NbIrSi (space group F-43m); DFT (PBEsol) (remark: doubtful); hole effective mass (harmonic mean over directions) 0.379 mₑ